According to G₀W₀@r2SCAN, Sc2O2S [P63/mmc] has a theoretical band gap by G0W0 of 3.88 eV.
At the r2SCAN+rVV10 level, SnSb4Se8 [F-43m] shows an energy of the cheapest swap of two unlike atoms of 0.53 eV.